First-principles data

Calculations on rhombohedral ZnPd2Lu4Mg (space group R-3m) with MACE-MPA-0 (machine-learned potential) yield a lowest optical phonon at the zone centre (negative if imaginary) of 46.24 cm⁻¹.
With MACE-MPA-0 (machine-learned potential), we obtain for tetragonal RuHfPb2O6 (space group P4/mmm) a lowest optical phonon at the zone centre (negative if imaginary) of -92.42 cm⁻¹.
Calculations on CuAu I with rev-vdW-DF2 yield a lowest optical phonon at the zone centre (negative if imaginary) of 145.3 cm⁻¹.
With PBE+D3(BJ), we obtain for LiAlSe2 (space group R3m) a lowest optical phonon at the zone centre (negative if imaginary) of 55.94 cm⁻¹.
With PBEsol, we obtain for Cd2SSe (space group R3m) (-3% biaxial strain in the (0001) plane, other dimensions held) a lowest optical phonon at the zone centre (negative if imaginary) of 27.33 cm⁻¹.
Calculations on monoclinic NbBiCa4S8 (space group C2/m) with PBE yield a lowest optical phonon at the zone centre (negative if imaginary) of -212.5 cm⁻¹.
With MACE-MPA-0+D3(BJ) (machine-learned potential), we obtain for tetragonal lanthanum tantalate (LaTaO4) (space group P-4m2) a lowest optical phonon at the zone centre (negative if imaginary) of -143.4 cm⁻¹.
With PBEsol, we obtain for PdC6 (space group P6/mmm) a lowest optical phonon at the zone centre (negative if imaginary) of -103.6 cm⁻¹.
Calculations on GaRu2Al (space group Fm-3m) with PET-OMat-S (machine-learned potential) yield a lowest optical phonon at the zone centre (negative if imaginary) of 144.1 cm⁻¹.
Calculations on cubic CdLi6Cl8 (space group Fm-3m) with LDA yield a lowest optical phonon at the zone centre (negative if imaginary) of 78.93 cm⁻¹.
With PET-OMat-S (machine-learned potential), we obtain for monoclinic Hg3Cd3SeTe5 (space group Cm) a lowest optical phonon at the zone centre (negative if imaginary) of 20.03 cm⁻¹.
Calculations on MgSe (space group P63mc) with PBE yield a lowest optical phonon at the zone centre (negative if imaginary) of 42.32 cm⁻¹.